DFT results

DFT-PBEsol gives Ba2OTe [R-3m] (remark: doubtful: it includes the strain energy of another functional's geometry) a formation energy of -2.0 eV atom⁻¹.
DFT-PBEsol predicts that monoclinic ZrTa3WC5 [Cm, no. 8] has a formation energy of -0.6 eV atom⁻¹.
vdW-DF2 gives monoclinic InGaAlN3 [Cc, no. 9] a formation energy of -0.8 eV atom⁻¹.
DFT-PBEsol predicts that tetragonal Hf2NbCN2 [I4mm, no. 107] has a formation energy of -1.5 eV atom⁻¹.